Simulation summary

## L12 MnNi3 [Pm-3m]
SCAN results
DOS within ~0.2 eV of EF: 0.463 states/eV per atom
average vF: 4.842 10⁵ m/s
electron spin polarization in an energy window around EF: -25.26 %
maximum site-projected spin moment: 3.648 μB
measured: ordered moment 3.15 μB (for Mn, atomically ordered alloy, approximate value)

## Ba2CoP3 [P21/c]
DFT (PBE) results
maximum site-projected spin moment: 0.000 μB